Computed values

formula  symmetry  case  theory  calculated energy gap [eV]
Al$_{4}$CuRu(101) surface  #123  film thickness 10.0 Å  PBEsol  0.00
GaYI  #164  sheet, 2L  r2SCAN+D3(BJ)  0.00
Cu$_{2}$CaSi(11$\bar{2}$0) surface  #166  film thickness 6.1 Å  r2SCAN  0.00
sodium antimony disulfide (NaSbS$_{2}$)  -  (001) film, film thickness ~11 Å  HSE06  0.89
Mo$_{2}$NbTiN$_{4}$(11$\bar{2}$0) surface  #187  film thickness 7.1 Å  HSE06  0.00
Cu2In2Sb  C2/m  (100) surface, 4.3 Å film  r2SCAN  0.00
Al$_{7}$Ag(11$\bar{2}$0) surface  #166  film thickness 7.2 Å  HSEsol  0.00
CuWTi  -  (100) film, thickness t ≈ 8 Å (ordered-cell indices), Ag substitution at the outermost Cu sites  PBEsol  0.00
Y2Sc6AlGaN10  C2  -  PBEsol  0.28
SrAu2SiSe4  I222  (100) surface, 6.6 Å film  HSE06  3.31
AlW  -  (001) film, parent-cubic {100} orientation, thickness of about 12 Å, with replacement of the outermost aluminum by platinum  optB86b-vdW  0.00
InSn2  -  (001) film, about 7 Å thick  WC  0.00